Calculations on Mn on Ca's site in Ca8AsP3I4 (R-3m) (site 18h at 0.16 0.84 0.6, in the growth that favours it most) with r2SCAN+rVV10 with HSE06 band edges yield a formation energy (EF = Eg/2) of 0.78 eV.
Calculations on the 197Au Mössbauer spectrum of CrMnCuAu (I4̄m2, no. 119) with r2SCAN meta-GGA yield an Au Mössbauer ΔEQ of -0.36 mm/s, a Vzz at the Au nucleus of -3.40 ×10²¹ V/m² and an EFG asymmetry parameter η at the Au site of 0.00.
Calculations on SmVO₃ (P2₁/c, no. 14) with r2SCAN+U shifted to the HSE06 gap yield a refractive index nb at 589 nm of 2.20, an index of refraction along c at a wavelength of 589 nm of 2.21 and a refractive index for 589 nm light polarised parallel to the a-axis of 2.45.
Calculations on the titanium self-interstitial in Mg₂Ti₃O₈ (P6₃mc, no. 186) with r2SCAN with HSE06 band edges (remark: further charges may be stable) yield a transition level (4+/3+) above Ev of 3.50 eV and a transition level (4+/3+) below Ec of 0.89 eV.
With GW (G0W0 from r2SCAN), we obtain for ordered CuGaSe₁.₅S₀.₅ (C2, no. 5) a calculated minimum direct band gap of 1.54 eV, a calculated energy gap including spin-orbit interaction of 1.53 eV and a calculated minimum direct band gap with spin-orbit coupling of 1.53 eV. When CuGaSe1.5S0.5 (alloy, I-42d) is measured, the optical gap is 1.67 eV (absorption).
Calculations on MgCu2 (Fd-3m) with revPBE yield an elastic constant C33 of 123 GPa, an elastic constant C44 of 43.2 GPa and an elastic constant C66 of 43.2 GPa. In experiments on it, the C44 is 42.3 GPa.
Calculations on Cu₂CdSiSe₃S (Cm, no. 8) with GW (G0W0 from r2SCAN) yield a calculated minimum direct band gap of 1.72 eV, a calculated energy gap including spin-orbit interaction of 1.70 eV and a calculated minimum direct band gap with spin-orbit coupling of 1.70 eV.
Calculations on amorphous Si78La22 oxynitride with 16% N with r2SCAN+U with HSE06's shift (remark: a learned potential made the glass) yield a calculated Tauc optical gap of 5.339 eV and a refractive index at 633 nm of 1.712.